DFT results

crystal & space group & system & functional & largest long-lived d-shell local moment in the paramagnetic state [Bohr magnetons] & largest unscreened (instantaneous) d-shell local moment [Bohr magnetons] \\
\hline
KV3Sb5 & P6/mmm & neutral Sb vacancy (6-fold site), 27-atom cell & PBEsol+DMFT & 0.331 & 1.908 \\